Calculated properties

Boltzmann equation in PET-MAD, on a structure that the potential relaxed and DFT didn't predicts that NaTaTe2 (space group P63/mmc) (temperature: 300) has a MLIP-BTE fraction of phonon thermal conductivity arising from intermode tunneling at 300 K of 3.46 %, a Γ_4ph/Γ_total of heat-carrying modes (300 K, BTE, ML potential) of 9.9 %, a mean free path above which phonons carry half of the heat at 300 K (Boltzmann transport, machine-learned potential) of 25.5 nm, a lattice thermal conductivity along the a axis at 300 K from the Boltzmann transport equation with a machine learning interatomic potential of 5.66 W m-1 K-1, a phononic thermal conductivity κ_ph parallel to the crystallographic b axis at 300 K from the BTE with a machine learning potential (MLP) of 5.66 W m-1 K-1 and a MLIP-based BTE lattice thermal conductivity along c at 300 K of 1.85 W m-1 K-1. DFT-r2SCAN gives Pm3Pd20P6 (space group Fm-3m) a cell volume per atom of 15.9 Å^3/atom. r²SCAN+rVV10 gives NaSbSe2 (space group P3112, No. 151) an E_form of -0.73 eV/atom. DFT-HSE06 predicts that TlGa3O6 (space group Cm, No. 8) has a cell volume per atom of 11.8 Å^3/atom.